the CuPt-ordered InAs0.5Sb0.5(11-20) surface in R3m (6.7 Å thick layer) was studied in GGA-PBEsol, where its valence band maximum below the vacuum level equals 4.76 eV. A 2D sheet of MgBrI in P3m1 (3-layer) was studied in r²SCAN (remark: doubtful), where its valence band maximum below the vacuum level equals 6.49 eV.